Calculated properties

Crystal, Symmetry, Case, Functional, Result
TaO2 (tantalum(IV) oxide), I41/a, [110]–[001] shear strain: +4.5%, mBEEF, hole eff. mass (directional harmonic avg.) 2.414 m₀
NaVCoP2, I-4m2, -, PBEsol+DMFT, largest lasting magnetic moment of any d shell in the paramagnetic regime 0.633 μB; largest instantaneous d-shell moment m_inst 1.958 μB; quasiparticle mass enhancement 1.624
Ag2Bi2ZrO4Se2, I4/mmm, -, HLE17, electron band mass 0.32 m₀
TaW3S4Se4, Imm2, "(010) biaxial strain, ε = -1.6%", r²SCAN+D3(BJ), density of electronic states g(E) within roughly 0.4 eV on either side of the Fermi level 0.289 states/eV per atom; E_strained − E_unstrained 8.487 meV/atom; average in-plane stress (tensile positive) -4.425 GPa
MgZn6S6Se, R3m, 0.5 GPa, DFT-HSE06, calculated minimum vertical band gap 2.779 eV
LiCd2GaS4, I-4, -, DFT-PBEsol, ΘD (elastic) 264.4 K
ZrTaW2C4, C2/m, at 3 GPa, DFT-r2SCAN, maximum first-shell bond length around tantalum 2.277 Å; change in cell volume -0.919 %
Mg2VO3, Immm, -2% uniaxial strain along [010], DFT-HSE06, maximum site-projected spin moment 2.578 μB; E_strained − E_unstrained 4.254 meV/atom; uniaxial stress (tension positive) -7.204 GPa
ordered HfTe0.5Se0.5, P-6m2, -, DFT-HSE06, calculated Eg 0.00 eV
C4N5S3, P-1, 3 GPa, rVV10, density of electronic states g(E) within roughly 0.4 eV on either side of the Fermi level 0.159 states/eV per atom
p-chloranil (C6Cl4O2), -, -, HSE06+D3, calculated Eg 2.57 eV
Mg2Sn5S5Se2, R3m, "(10-10) biaxial strain, ε = -2.4%", MS2, density of electronic states g(E) within roughly 0.4 eV on either side of the Fermi level 0.066 states/eV per atom
Fe6Co, R-3m, 3 GPa, DFT-PBEsol, magnetization M 2.22 μB/atom
CrTiN2, Cm, -, DFT-PBEsol, calculated Eg 0.00 eV
KCuC2N2, R-3m, -, DFT-r2SCAN, electron band mass 0.92 m₀
MnPt2, C2/m, -, DFT-PBEsol, magnetization M 0.00 μB/atom
KHCl2, R-3m, on the lattice of KHBr2, PET-OMat-S+D3(BJ) (machine-learned potential), C44 2.25 GPa; polycrystalline Poisson's ratio ν (Hill average) 0.246; longitudinal wave speed cL in a polycrystal 2.542 km/s; vt (polycrystal) 1.476 km/s; ΘD (elastic) 147.8 K
Nb2CoSi3, Cmmm, -, PBEsol+DMFT, largest lasting magnetic moment of any d shell in the paramagnetic regime 0.316 μB; largest instantaneous d-shell moment m_inst 1.699 μB; quasiparticle mass enhancement 1.316
WSnS2Se2, P-6m2, -, DFT (LDA), E_f -0.42 eV/atom
CoPdZrSi2, F222, ordered F222 structure, DFT-r2SCAN, E_f -0.74 eV/atom
Ru4NiCu3Al8, Amm2, -, DFT-PBEsol, E_f -0.54 eV/atom
In2Ga3N3Sb2, R3m, -, DFT-r2SCAN, calculated Eg 0.00 eV
Au2Mg3, R-3m, -, DFT-r2SCAN, density of electronic states g(E) within roughly 0.2 eV on either side of the Fermi level 0.350 states/eV per atom
Mo2Al3, I4/mmm, "(001) biaxial strain, ε = -1.2%", DFT-HSE06, calculated Eg 0.00 eV